Calculated properties

compound, functional, remark, "minimum activation energy over directions, referenced to bulk diffusion [eV]", "activation energy in the easiest direction minus the bulk value, plus the segregation energy [eV]"
diffusion of silver along a Σ7 (321)[-111] symmetrical tilt grain boundary in face-centered cubic gold, r2SCAN, this method missed its lab check; may depend on the cell's width, -0.24, -0.25